DFT results

Al2Zn3 in R-3m, No. 166 | r²SCAN | CIE 1976 lightness 91 | redness (a*) 2 | CIE b* -4 | CIELAB chroma 4
AlCo2Ir2V2Zn in P-4m2, No. 115 | r²SCAN | CIE 1976 lightness 81 | redness (a*) -4 | CIE b* 1 | CIELAB chroma 4
GaHf3 in Cmcm, No. 63 | r²SCAN | CIE 1976 lightness 79 | redness (a*) -5 | CIE b* 7 | CIELAB chroma 8
Ag2Zn in I4/mmm, No. 139 | r²SCAN | CIE 1976 lightness 97 | redness (a*) -7 | CIE b* 20 | CIELAB chroma 22
BaSrAu4 in P6/mmm | r²SCAN | CIE 1976 lightness 74 | redness (a*) -6 | CIE b* 10 | CIELAB chroma 12
HfScSi4 in Amm2, No. 38 | r²SCAN | CIE 1976 lightness 79 | redness (a*) 0.00 | CIE b* 4 | CIELAB chroma 4
AsCNb2 MAX phase | r²SCAN | CIE 1976 lightness 77 | redness (a*) 1 | CIE b* 6 | CIELAB chroma 7
hexagonal GeMnNi in P6_3/mmc, No. 194 | r²SCAN | CIE 1976 lightness 78 | redness (a*) 0.00 | CIE b* 4 | CIELAB chroma 4
SrHfAs2 in R-3m | r²SCAN | CIE 1976 lightness 72 | redness (a*) -5 | CIE b* 18 | CIELAB chroma 18
SrAlF6 in R-3m | r²SCAN | CIE 1976 lightness 31 | redness (a*) 23 | CIE b* 35 | CIELAB chroma 42
CuGa4PtSc2 in Amm2, No. 38 | r²SCAN | CIE 1976 lightness 78 | redness (a*) 0.00 | CIE b* 3 | CIELAB chroma 3
ZrPdZn2 in F-43m | r²SCAN | CIE 1976 lightness 73 | redness (a*) 4 | CIE b* 1 | CIELAB chroma 4